Simulation summary

[HSE] ilmenite-type ZnGeO3 [R-3], +0.75% shear strain between [0001] and [1-100] (remark: doubtful): orientationally averaged effective hole mass (harmonic average) = 2.067 m_e
[EAM (force field)] TiTa₂Mo [P4/mmm, No. 123]: volume per atom = 17.2 A^3/atom
[PET-OMAD-S (machine-learned potential)] Cd₂HfZrN₄ [Imma, No. 74], Imma order with 46% unlike pairs: ΔE_f = -0.87 eV per atom
[MACE-MPA-0 (machine-learned potential)] Ti₆C₃S₂ [C2/m, No. 12], +2% biaxial strain in the (100) plane: energy difference ΔE with respect to the unstrained lattice = 7.952 meV/atom, average in-plane normal stress (+ tensile, − compressive) = 4.723 GPa
[GGA-PBEsol] Co3Sn2Sb [P4/mmm] (remark: doubtful): index of refraction at 589 nm = 2.710
[r²SCAN] NbV₃CN₃ [P3m1, No. 156]: density = 6.508 g/cc, avg. NN distance r_NN = 2.105 angstrom, length of lattice vector a = 2.880 angstrom, c lattice constant = 10.65 angstrom, ⟨d⟩ from the V site to its 6 NNs = 2.099 angstrom
[GFN1-xTB (tight binding)] B₃P₂As [Pmm2, No. 25]: minimum optical phonon frequency ω_min at the Γ point (imaginary modes negative) = 135.0 1/cm
[HSE] ZrGeO₄ [P4/nbm, No. 125], +2% biaxial strain in the (001) plane (remark: doubtful): orientationally averaged effective hole mass (harmonic average) = 1.020 m_e